Compound	Symmetry	System	Theory	Remark	E_form [eV atom⁻¹]
Sc₂InAlN₄	Pmmm, no. 47	-	MACE-MPA-0 (machine-learned potential)	-	-1.13
Mo₄S₃TeSe₄	Pm, no. 6	-	rev-vdW-DF2	-	-0.75
Li2MgZrO4	I-4m2	-	r2SCAN+D3(BJ)-ATM	-	-2.99
TlAlBr4	C2/m	sheet, 1 layer	DFT-LDA	doubtful: it includes the strain energy of another functional's geometry	-1.18
Na₃Ag₅Se₄	P-43m, no. 215	-	LAK	-	-0.59
Ti2CS	P63/mmc	-	r2SCAN meta-GGA	-	-1.47
TaW2ZrSeS7	Pm	-	r2SCAN+rVV10	doubtful: it includes the strain energy of another functional's geometry	-1.09
TaVN₂	Imm2, no. 44	-	r2SCAN meta-GGA	doubtful: it includes the strain energy of another functional's geometry	-1.34
CdMnSeTe	R3m, no. 160	-	PET-OMat-S (machine-learned potential)	not the ground state	-0.38
Cd₅SSe₂Te₂	R3m, no. 160	-	PBE+D3	doubtful: it includes the strain energy of another functional's geometry	-0.59
AlTaO4	Cmc21	-	SevenNet-l3i5 (machine-learned potential)	-	-2.70
Si₂GeN₄	P2₁/m, no. 11	-	DFT (PBEsol)	doubtful	-0.90